DFT results

With HISS, we obtain for an isolated sheet of nickel dioxide a valence band maximum below the vacuum level of 10.6 eV.

With GGA-PBEsol, we obtain for a (110)-oriented Cu2HfSc3 surface (space group P4/mmm) (d_slab = 9.0 Å) a surface energy per unit area of 1.4 J/m².

Calculations on boron substituting for copper in SnHgCu2Te4 (space group I-42m) (1-in-8 replacement) with HSE yield a calculated highest occupied to lowest unoccupied eigenvalue gap of 0.000 eV.

Calculations on a neutral Ge vacancy (site 2 of 3) in ScGe3 (space group Cmcm) (32-atom cell) with HSE yield an electronic DOS in a window of about ±0.4 eV centered on the Fermi energy of 0.317 states/eV per atom.

With GGA-PBEsol, we obtain for a (100)-oriented CuCeOS surface (space group P4/nmm) (d_slab = 5.8 Å) a calculated band-gap energy of 0.0 eV.

With r²SCAN, we obtain for a (11-20)-oriented Cu2BaSe2 surface (space group P-3m1) (d_slab = 10.4 Å) a valence band maximum below the vacuum level of 3.4 eV.

With PBEsol+DMFT, we obtain for AlTi2C MAX phase (space group P63/mmc) a highest long-lived on-site d-electron moment in the paramagnetic (PM) phase of 0.068 μ_B and a maximum equal-time d-shell moment of 1.553 μ_B.

Calculations on a (010)-oriented NiVGe surface (space group Pnma) (d_slab = 7.2 Å) with HSE yield a magnetic moment of 0.8 μB per atom.

Calculations on molybdenum substituting for antimony in Sc2SbSe (space group Pnma) (1-in-8 replacement) with HSE yield an electronic DOS in a window of about ±0.4 eV centered on the Fermi energy of 0.350 states/eV per atom.

Calculations on SnTlTi6C2 (space group Fm-3m) with GGA-PBEsol yield a longitudinal sound speed in the polycrystalline material of 6.173 km s⁻¹, a transverse acoustic velocity v_T in polycrystalline form of 3.396 km s⁻¹ and a Debye temperature from elastic wave velocities of 458.7 K.

With HSE, we obtain for neutral tantalum on the hafnium site (site 1 of 3) in Ru6TaHf5 (space group Immm) (24-site supercell) an electronic DOS in a window of about ±0.4 eV centered on the Fermi energy of 0.415 states/eV per atom.

Calculations on a (11-20)-oriented PdIrRu surface (space group P3m1) (d_slab = 4.1 Å) with HSE yield a work function of 4.5 eV.

Calculations on a sheet of CdPSe2S with r²SCAN yield a valence band maximum below the vacuum level of 6.1 eV.

Calculations on arsenic substituting for germanium in HfGe (space group Fm-3m) (1-in-16 replacement) with r²SCAN yield a lattice parameter a of 5.417 angstrom, an avg. dopant–NN distance (6 neighbors) of 2.719 angstrom and a relative change in volume per atom of 0.009 %.

Calculations on zirconium substituting for hafnium in hafnium diantimonide (space group I4/mcm) (1-in-8 replacement) with r²SCAN yield a substitutional energy of -0.5 eV.

With HSE, we obtain for neutral antimony on the scandium site (next to 4 Sb and 2 Se) in Sc4Sb3Se (space group Cmmm) (32-atom supercell, elemental reference states) (remark: doubtful: it includes the strain energy of another functional's geometry) a defect formation enthalpy ΔH_f of 3.5 eV.

With HSE, we obtain for the (11-20) surface of CdZn2S2Te (space group P3m1) (8.1 Å film) a calculated band-gap energy of 2.5 eV.

Calculations on BiIn2Se2S2 (space group Imma) with DFT-LDA yield an electronic DOS in a window of about ±0.4 eV centered on the Fermi energy of 0.244 states/eV per atom.

Calculations on Ga substituting for Al in SrScPd2Al (space group I-4m2) (1 in 5) with r²SCAN yield a lattice parameter a of 4.283 angstrom, a lattice parameter c of 11.83 angstrom, an avg. dopant–NN distance (4 neighbors) of 2.704 angstrom and a relative change in volume per atom of -0.247 %.

Calculations on scandium monotelluride (space group P63/mmc) with HSE yield an electronic DOS in a window of about ±0.4 eV centered on the Fermi energy of 0.482 states/eV per atom.

With GGA-PBEsol, we obtain for a (10-10)-oriented TlLi2AsI6 surface (space group R-3) (d_slab = 8.3 Å) a calculated minimum direct energy gap of 1.391 eV.

With SG4, we obtain for a (100)-oriented Sr2Ba2P2O surface (space group I4/mmm) (d_slab = 9.6 Å) a calculated minimum direct energy gap of 0.822 eV.

With TM, we obtain for AlHf6As2 (space group P-62m) an electronic DOS in a window of about ±0.2 eV centered on the Fermi energy of 0.288 states/eV per atom.

Calculations on a (010)-oriented VTa2O6 surface (space group C2/m) (d_slab = 5.6 Å) with r²SCAN yield a surface energy per unit area of 1.2 J/m².

With HSE, we obtain for Zn2La3Sr (space group P4/mmm) a calculated band-gap energy of 0.0 eV.

With r²SCAN, we obtain for ordered PbS0.6Te0.4 (space group R-3m) (remark: doubtful) an effective mass of electrons of 0.18 m₀.

Calculations on an isolated sheet of ordered ZrS1.75Se0.25 with HLE17 yield a valence band maximum below the vacuum level of 8.0 eV.

With GGA-PBEsol, we obtain for CuBaO4 (space group P-1) (remark: doubtful) an effective mass of electrons of 2.21 m₀.

With SevenNet-l3i5 (machine-learned potential), we obtain for GaAgMg2Se3S (space group Cm) a ΔE_f of -0.9 eV/atom.

With GGA-PBEsol, we obtain for a (110)-oriented Au3RhHf2 surface (space group P4mm) (d_slab = 7.4 Å) an electronic DOS in a window of about ±0.2 eV centered on the Fermi energy of 0.593 states/eV per atom.

With r²SCAN, we obtain for a neutral Sc vacancy (14-fold site) in Sc3Ir2Cu (space group Cmmm) (24-atom cell) a mean radial displacement of the defect's first coordination shell (positive outward) of 0.010 angstrom and a maximum change in position of a host atom of 0.225 angstrom.

With HSE, we obtain for a (110)-oriented Tl2PdF6 surface (space group Fm-3m) (d_slab = 9.0 Å) a calculated band-gap energy of 3.8 eV.